Simulation summary

the gas-phase ligand exchange GeH2Cl2 + AlH3 → GeH3Cl + AlH2Cl by transition-state theory with Eckart tunneling on PBE0-D3(BJ)//ωB97X-D3(BJ) (remark: not checked against measurements; overstated, as the saddle lies below the reactants) -> log10 of the rate constant in cm³ molecule⁻¹ s⁻¹ (100 °C, high-pressure limit) -10.7, log10 of the rate constant in cm³ molecule⁻¹ s⁻¹ (200 °C, high-pressure limit) -11.2, log10 of the rate constant in cm³ molecule⁻¹ s⁻¹ (300 °C, high-pressure limit) -11.5, log10 of the rate constant in cm³ molecule⁻¹ s⁻¹ (400 °C, high-pressure limit) -11.7
protolytic elimination of HF from Ti(OH)₂F₂ + H₂O to form Ti(OH)₃F in the gas phase by transition-state theory with Eckart tunneling on r2SCAN-D4//ωB97X-D3(BJ) (remark: the same calculation in ωB97M-V missed its lab check on rates) -> log10 of the rate constant in cm³ molecule⁻¹ s⁻¹ (100 °C, high-pressure limit) -17.9, log10 of the rate constant in cm³ molecule⁻¹ s⁻¹ (200 °C, high-pressure limit) -17.2, log10 of the rate constant in cm³ molecule⁻¹ s⁻¹ (300 °C, high-pressure limit) -16.6, log10 of the rate constant in cm³ molecule⁻¹ s⁻¹ (400 °C, high-pressure limit) -16.3
homogeneous gas reaction SiH₂I₂ + SiF₂ → SiH₂ISiF₂I (bond insertion) by transition-state theory with Eckart tunneling on CCSD(T)//ωB97X-D3(BJ) (remark: the same calculation in ωB97M-V missed its lab check on rates; may be far slower at low pressure; its basis overbinds saddles with such heavy atoms, so the barrier is probably too low) -> log10 of the rate constant in cm³ molecule⁻¹ s⁻¹ (100 °C, high-pressure limit) -23.0, log10 of the rate constant in cm³ molecule⁻¹ s⁻¹ (200 °C, high-pressure limit) -21.2, log10 of the rate constant in cm³ molecule⁻¹ s⁻¹ (300 °C, high-pressure limit) -20.0, log10 of the rate constant in cm³ molecule⁻¹ s⁻¹ (400 °C, high-pressure limit) -19.2
protolytic elimination of HF from Nb(NH₂)F₄ + NH₃ to form Nb(NH₂)₂F₃ in the gas phase by transition-state theory with Eckart tunneling on ωB97M-V//ωB97X-D3(BJ) (remark: this method missed its lab check on rates) -> log10 of the rate constant in cm³ molecule⁻¹ s⁻¹ (100 °C, high-pressure limit) -21.6, log10 of the rate constant in cm³ molecule⁻¹ s⁻¹ (200 °C, high-pressure limit) -19.8, log10 of the rate constant in cm³ molecule⁻¹ s⁻¹ (300 °C, high-pressure limit) -18.6, log10 of the rate constant in cm³ molecule⁻¹ s⁻¹ (400 °C, high-pressure limit) -17.7
the gas-phase abstraction TaH3Cp2 + CH3 → TaH2Cp2 + CH4 by transition-state theory with Eckart tunneling on r2SCAN-D4//ωB97X-D3(BJ) (remark: not checked against measurements; strong spin-orbit coupling is left out) -> log10 of the rate constant in cm³ molecule⁻¹ s⁻¹ (100 °C, high-pressure limit) -13.1, log10 of the rate constant in cm³ molecule⁻¹ s⁻¹ (200 °C, high-pressure limit) -13.0, log10 of the rate constant in cm³ molecule⁻¹ s⁻¹ (300 °C, high-pressure limit) -12.9, log10 of the rate constant in cm³ molecule⁻¹ s⁻¹ (400 °C, high-pressure limit) -12.8
gas-phase abstraction reaction of Zn(C₂H₅)₂ with NH₂ to give Zn(CH₃CH)(C₂H₅) and NH₃ by transition-state theory with Eckart tunneling on PW6B95-D3(BJ)//ωB97X-D3(BJ) -> log10 of the rate constant in cm³ molecule⁻¹ s⁻¹ (100 °C, high-pressure limit) -14.1, log10 of the rate constant in cm³ molecule⁻¹ s⁻¹ (200 °C, high-pressure limit) -13.9, log10 of the rate constant in cm³ molecule⁻¹ s⁻¹ (300 °C, high-pressure limit) -13.6, log10 of the rate constant in cm³ molecule⁻¹ s⁻¹ (400 °C, high-pressure limit) -13.5
gas-phase silyl group transfer between TaBr₅ and Si₂Cl₆ producing Ta(SiCl₃)Br₄ and SiBrCl₃ by transition-state theory with Eckart tunneling on PW6B95-D3(BJ)//ωB97X-D3(BJ) (remark: not checked against measurements) -> log10 of the rate constant in cm³ molecule⁻¹ s⁻¹ (100 °C, high-pressure limit) -38.3, log10 of the rate constant in cm³ molecule⁻¹ s⁻¹ (200 °C, high-pressure limit) -33.6, log10 of the rate constant in cm³ molecule⁻¹ s⁻¹ (300 °C, high-pressure limit) -30.5, log10 of the rate constant in cm³ molecule⁻¹ s⁻¹ (400 °C, high-pressure limit) -28.4
ligand redistribution AlH(CH₃)Cl(g) + SiH₄(g) → AlH₂Cl(g) + SiH₃CH₃(g) by transition-state theory with Eckart tunneling on PW6B95-D3(BJ)//ωB97X-D3(BJ) (remark: not checked against measurements) -> log10 of the rate constant in cm³ molecule⁻¹ s⁻¹ (100 °C, high-pressure limit) -27.4, log10 of the rate constant in cm³ molecule⁻¹ s⁻¹ (200 °C, high-pressure limit) -24.6, log10 of the rate constant in cm³ molecule⁻¹ s⁻¹ (300 °C, high-pressure limit) -22.7, log10 of the rate constant in cm³ molecule⁻¹ s⁻¹ (400 °C, high-pressure limit) -21.3
the gas-phase abstraction Ta(CH3)3Cl2 + H → Ta(CH2)(CH3)2Cl2 + H2 by transition-state theory with Eckart tunneling on ωB97M-V//ωB97X-D3(BJ) (remark: not checked against measurements) -> log10 of the rate constant in cm³ molecule⁻¹ s⁻¹ (100 °C, high-pressure limit) -13.8, log10 of the rate constant in cm³ molecule⁻¹ s⁻¹ (200 °C, high-pressure limit) -13.0, log10 of the rate constant in cm³ molecule⁻¹ s⁻¹ (300 °C, high-pressure limit) -12.5, log10 of the rate constant in cm³ molecule⁻¹ s⁻¹ (400 °C, high-pressure limit) -12.1
the gas-phase protolysis Nb(OH)2F3 + H2O → Nb(OH)3F2 + HF by transition-state theory with Eckart tunneling on CCSD(T)//ωB97X-D3(BJ) (remark: the same calculation in ωB97M-V missed its lab check on rates; a lower saddle may exist; its basis overbinds saddles with such heavy atoms, so the barrier is probably too low) -> log10 of the rate constant in cm³ molecule⁻¹ s⁻¹ (100 °C, high-pressure limit) -15.1, log10 of the rate constant in cm³ molecule⁻¹ s⁻¹ (200 °C, high-pressure limit) -14.7, log10 of the rate constant in cm³ molecule⁻¹ s⁻¹ (300 °C, high-pressure limit) -14.5, log10 of the rate constant in cm³ molecule⁻¹ s⁻¹ (400 °C, high-pressure limit) -14.3
gas-phase reaction Pt(C5H7O2)2 + NH₂ → Pt(CH₃C(O)CHC(CH₂)O)(C5H7O2) + NH₃, acac: acetylacetonate by transition-state theory with Eckart tunneling on ωB97M-V//ωB97X-D3(BJ) (remark: not checked against measurements) -> log10 of the rate constant in cm³ molecule⁻¹ s⁻¹ (100 °C, high-pressure limit) -16.1, log10 of the rate constant in cm³ molecule⁻¹ s⁻¹ (200 °C, high-pressure limit) -15.5, log10 of the rate constant in cm³ molecule⁻¹ s⁻¹ (300 °C, high-pressure limit) -15.1, log10 of the rate constant in cm³ molecule⁻¹ s⁻¹ (400 °C, high-pressure limit) -14.7
ligand redistribution Ti(C₂H₅)Cl₃(g) + Zn(C₂H₅)₂(g) → Ti(C₂H₅)₂Cl₂(g) + Zn(C₂H₅)Cl(g) by transition-state theory with Eckart tunneling on r2SCAN-D4//ωB97X-D3(BJ) (remark: not checked against measurements; a lower saddle may exist; overstated, as the saddle lies below the reactants) -> log10 of the rate constant in cm³ molecule⁻¹ s⁻¹ (100 °C, high-pressure limit) -17.1, log10 of the rate constant in cm³ molecule⁻¹ s⁻¹ (200 °C, high-pressure limit) -17.0, log10 of the rate constant in cm³ molecule⁻¹ s⁻¹ (300 °C, high-pressure limit) -16.9, log10 of the rate constant in cm³ molecule⁻¹ s⁻¹ (400 °C, high-pressure limit) -16.8
ligand redistribution Sn(CH₃)₄(g) + SiH₂Cl₂(g) → Sn(CH₃)₃Cl(g) + SiH₂ClCH₃(g) by transition-state theory with Eckart tunneling on CCSD(T)//ωB97X-D3(BJ) (remark: not checked against measurements; part of the path wasn't followed, so the barrier may be higher; its basis overbinds saddles with such heavy atoms, so the barrier is probably too low) -> log10 of the rate constant in cm³ molecule⁻¹ s⁻¹ (100 °C, high-pressure limit) -37.7, log10 of the rate constant in cm³ molecule⁻¹ s⁻¹ (200 °C, high-pressure limit) -32.9, log10 of the rate constant in cm³ molecule⁻¹ s⁻¹ (300 °C, high-pressure limit) -29.8, log10 of the rate constant in cm³ molecule⁻¹ s⁻¹ (400 °C, high-pressure limit) -27.5
gas-phase reaction of the rhodium amidinate complex Rh(Me-amd)(CO)₂ with NH₂ to form Rh(CH₃NC(CH₃)NCH₂)(CO)₂ and NH₃, Me-amd: N,N'-dimethylacetamidinate by transition-state theory with Eckart tunneling on PBE0-D3(BJ)//ωB97X-D3(BJ) (remark: not checked against measurements; overstated, as the saddle lies below the reactants) -> log10 of the rate constant in cm³ molecule⁻¹ s⁻¹ (100 °C, high-pressure limit) -11.4, log10 of the rate constant in cm³ molecule⁻¹ s⁻¹ (200 °C, high-pressure limit) -12.0, log10 of the rate constant in cm³ molecule⁻¹ s⁻¹ (300 °C, high-pressure limit) -12.4, log10 of the rate constant in cm³ molecule⁻¹ s⁻¹ (400 °C, high-pressure limit) -12.6
gas-phase abstraction reaction of Sn(CH₃)₄ with CH₃ to give Sn(CH₂)(CH₃)₃ and CH₄ by transition-state theory with Eckart tunneling on CCSD(T)//ωB97X-D3(BJ) (remark: this method's rates of abstraction were about tenfold off measurements; its basis overbinds saddles with such heavy atoms, so the barrier is probably too low) -> log10 of the rate constant in cm³ molecule⁻¹ s⁻¹ (100 °C, high-pressure limit) -18.4, log10 of the rate constant in cm³ molecule⁻¹ s⁻¹ (200 °C, high-pressure limit) -17.2, log10 of the rate constant in cm³ molecule⁻¹ s⁻¹ (300 °C, high-pressure limit) -16.3, log10 of the rate constant in cm³ molecule⁻¹ s⁻¹ (400 °C, high-pressure limit) -15.6
gas-phase metathesis reaction Mo(N(CH₃)₂)4 + Si₂H₆ ⟶ MoH(N(CH₃)₂)3 + CH₃N(CH₃)SiH₂SiH₃ by transition-state theory with Eckart tunneling on r2SCAN-D4//ωB97X-D3(BJ) (remark: not checked against measurements; needs a change of spin, so may be far slower) -> log10 of the rate constant in cm³ molecule⁻¹ s⁻¹ (100 °C, singlet path, high-pressure limit) -18.7, log10 of the rate constant in cm³ molecule⁻¹ s⁻¹ (200 °C, singlet path, high-pressure limit) -18.0, log10 of the rate constant in cm³ molecule⁻¹ s⁻¹ (300 °C, singlet path, high-pressure limit) -17.5, log10 of the rate constant in cm³ molecule⁻¹ s⁻¹ (400 °C, singlet path, high-pressure limit) -17.1